Simulation summary

Ge(110), with one H on each top Ge atom, etch step (*Ge)(*GeH)2GeF + H2O(g) → (*GeH)2GeF(OH) + *GeH (H2O breaking the Ge-Ge back bond), 1.36 nm² cell; HSE06-D3(BJ)//r2SCAN+rVV10 (remark: its k-points omit Γ, so the gap may be too wide); theoretical thin-slab energy gap before the reaction step, taking surface states into account 2.48 eV; E_HOMO − E_vac of the slab before reaction -5.36 eV; vacuum-aligned LUMO level of the starting slab -2.88 eV; theoretical HOMO–LUMO gap of the thin slab at the transition state, including surface states 2.29 eV; theoretical E_gap (thin slab, incl. surface states, products adsorbed) 2.50 eV
hydroxylated α-cristobalite SiO2(101) (single silanols, 4.9 OH/nm²), reaction O-SiCl3* + H2O + pyridine → O-SiCl2(OH)* + pyridine·HCl (co-reactant's ligand exchange; following O-H* + SiCl4 → O-SiCl3* + HCl; the grafted Si is bonded to one O of the surface), 1.63 nm² cell; HSE06-D3(BJ)//r2SCAN+rVV10; theoretical E_LUMO − E_HOMO of the thin slab before the step (surface states counted) 7.69 eV; E_HOMO − E_vac of the slab before the reaction step -9.15 eV; E_LUMO − E_vac of the slab before reaction -1.46 eV; theoretical E_LUMO − E_HOMO of the thin slab after the step (surface states counted, any volatile product removed) 7.51 eV; vacuum-aligned highest occupied eigenvalue of the slab in the final state without any gas-phase product -8.71 eV; vacuum-referenced LUMO level of the slab after the step and desorption of any gaseous product -1.20 eV
amorphous Si3N4 with 4.3 F and 4.3 NH per nm², etch step (*N)2SiF2 + H(g) → (*N)SiF2• + *NH (H• breaking the Si-N back bond, from the N side; once the site has reacted with 1 HF), at a site with one Si that starts bonded to F at 1.58, F at 1.58, N at 1.72 and N at 1.74 Å, whose 1.74 Å bond breaks, 1.16 nm² cell; HSE06-D3(BJ)//r2SCAN+rVV10 (remark: its edge-sharing tetrahedra may be unusually reactive; one patch of a glass that a learned potential made; one site of one small amorphous model; the surface is metastable, as it has a lower form); theoretical E_gap (thin slab, incl. surface states, products adsorbed) 3.25 eV
Si(110):H (1 H per top Si), etch step Br2(g) → Br (on a further Si) + Br (on the site's own Si), with the surface's Si-Si parted, and Si-H formed (the first reaction of Br2 near the Si-H end group's bond of (*Si)(*SiH)2SiH), 1.25 nm² cell; HSE06-D3(BJ)//r2SCAN+rVV10 (remark: its k-points omit Γ, so the gap may be too wide); theoretical thin-slab energy gap before the reaction step, taking surface states into account 2.51 eV; E_HOMO − E_vac of the slab before reaction -5.54 eV; vacuum-aligned LUMO level of the starting slab -3.03 eV; theoretical HOMO–LUMO gap of the thin slab at the transition state, including surface states 1.85 eV; theoretical E_gap (thin slab, incl. surface states, products adsorbed) 1.63 eV
amorphous Si2N2O with 1.7 NH2, 3.4 OH and 3.4 NH per nm², etch step (*O)Si(OH)3 + H2O(g) → *OH + Si(OH)4(g) (H2O breaking the last Si-O back bond; once the site has reacted with 2 H2O), at the Si that starts bonded to O at 1.62, O at 1.62, O at 1.63 and O at 1.63 Å, whose 1.62 Å bond breaks, 1.18 nm² cell; HSE06-D3(BJ)//r2SCAN+rVV10 (remark: its edge-sharing tetrahedra may be unusually reactive; one patch of a glass that a learned potential made; one site of one small amorphous model; the surface is metastable, as it has a lower form); theoretical post-step slab gap (thin slab, incl. surface states, free of gaseous products) 5.29 eV; vacuum-aligned highest occupied level of the product slab, free of gaseous products -6.74 eV; vacuum-referenced energy of the slab's lowest unoccupied state after reaction and desorption of any volatile product -1.46 eV
hydroxylated m-ZrO2(-111) slab carrying 4.5 bridging OH groups per square nanometre, reaction O-Zr(NMe2)3* + O → O-Zr(NMe2)2(NMeCH2)* + OH (hydrogen abstraction by a radical; following O-H* + Zr(NMe2)4 → O-Zr(NMe2)3* + HNMe2; the grafted Zr is bonded to two O of the surface), 1.33 nm² cell; HSE06-D3(BJ)//r2SCAN+rVV10; theoretical E_LUMO − E_HOMO of the thin slab before the step (surface states counted) 4.12 eV; E_HOMO − E_vac of the slab before the reaction step -5.58 eV; E_LUMO − E_vac of the slab before reaction -1.46 eV; theoretical E_LUMO − E_HOMO of the thin slab after the step (surface states counted, any volatile product removed) 1.92 eV; vacuum-aligned highest occupied eigenvalue of the slab in the final state without any gas-phase product -3.55 eV; vacuum-referenced LUMO level of the slab after the step and desorption of any gaseous product -1.64 eV
(0001) surface of α-Al2O3, hydroxylated with 15.3 bridging OH per nm², reaction O-H* + O-Mg(OH)* → (O)2Mg* + H2O (condensation; following O-H* + MgCp2 → O-Mg(C5H5)* + CpH and then O-Mg(C5H5)* + H2O → O-Mg(OH)* + CpH; the grafted Mg is bonded to one O and two OH of the surface), 1.37 nm² cell; HSE06-D3(BJ)//r2SCAN+rVV10; theoretical E_LUMO − E_HOMO of the thin slab before the step (surface states counted) 5.39 eV; E_HOMO − E_vac of the slab before the reaction step -6.35 eV; E_LUMO − E_vac of the slab before reaction -0.95 eV; theoretical HOMO–LUMO gap of the thin slab at the TS (including surface states) 5.39 eV; theoretical E_LUMO − E_HOMO of the thin slab after the step (surface states counted, any volatile product removed) 5.33 eV; vacuum-aligned highest occupied eigenvalue of the slab in the final state without any gas-phase product -6.10 eV
Si0.5Ge0.5(100)-(2×1), with one F on each dimer atom, etch step H(g) → H (on the site's neighbour Ge), with the surface's Ge-Ge parted (the first reaction of H• near the Si-Ge back bond of (*Ge)(*GeF)(*Si)SiF), near the site: one Ge that starts bonded to Si at 2.39, Ge at 2.44, Ge at 2.44 and Ge at 2.45 Å, 1.22 nm² cell; r2SCAN+rVV10 (remark: its k-points omit Γ, so the gap may be too wide; one random arrangement of the alloy); theoretical thin-slab energy gap before the reaction step, taking surface states into account 1.41 eV; theoretical E_gap (thin slab, incl. surface states, products adsorbed) 0.62 eV